Simulation summary

[r2SCAN+U] NiCaSi2O6 clinopyroxene, calculated at 600 K: lattice component of thermal conductivity (κ_l) = 4.2 W m⁻¹ K⁻¹, lattice thermal conductivity κ_pure of isotopically pure material = 4.2 W m⁻¹ K⁻¹, lattice thermal conductivity at a grain size of 100 nm = 3.6 W m⁻¹ K⁻¹, lattice thermal diffusivity (D_lat) = 1.3 mm²/s, isochoric heat capacity per unit volume = 3.33 MJ/(m³ K), heat-capacity-weighted anharmonic linewidth (% of frequency) = 2.9
[r2SCAN+rVV10] calcium lanthanum telluride (CaLa2Te4) (P2/m, #10), calculated at 300 K: lattice component of thermal conductivity (κ_l) = 2.3 W m⁻¹ K⁻¹, lattice thermal conductivity κ_pure of isotopically pure material = 2.4 W m⁻¹ K⁻¹, lattice thermal conductivity at a grain size of 100 nm = 1.6 W m⁻¹ K⁻¹, lattice thermal diffusivity (D_lat) = 2.2 mm²/s, isochoric heat capacity per unit volume = 1.07 MJ/(m³ K), heat-capacity-weighted anharmonic linewidth (% of frequency) = 1.4
[r2SCAN+rVV10] SrCa2BiN (P4/mmm), at 600 K: lattice thermal conductivity along the a axis = 2.3 W m⁻¹ K⁻¹, b-direction phonon thermal conductivity k_ph = 2.3 W m⁻¹ K⁻¹, c-axis lattice thermal conductivity = 1.8 W m⁻¹ K⁻¹
[r2SCAN+rVV10] Ca2PbAlF9 (P-1), at 300 K: lattice component of thermal conductivity (κ_l) = 1.4 W m⁻¹ K⁻¹, lattice thermal conductivity κ_pure of isotopically pure material = 1.4 W m⁻¹ K⁻¹, lattice thermal conductivity at a grain size of 100 nm = 1.3 W m⁻¹ K⁻¹, lattice thermal diffusivity (D_lat) = 0.54 mm²/s, isochoric heat capacity per unit volume = 2.68 MJ/(m³ K), heat-capacity-weighted anharmonic linewidth (% of frequency) = 4.3